## InSiS3 (R-3, #148)
DFT (r2SCAN) results
bulk modulus: 27 GPa